DFT results

formula; system; method; remark; harmonic wavenumber [1/cm]; harmonic vibrational frequency upon H-to-D isotopic substitution [1/cm]
a-SiO2 terminated by OH at an areal density of 4.1 nm⁻²; "band of the O-H stretch of hydrogen-bonded OH bonded to Si (the lower in wavenumber of 2 such; one mode per cell) at the reacting site before the step O-H* + SiMe3(NC4H8) → O-SiMe2(NC4H8)* + CH4, in-plane cell area of 1.5 nm²"; r²SCAN+rVV10; "such values missed their lab check in r2SCAN+rVV10; one small patch, and a learned potential made the glass"; 3516; 2565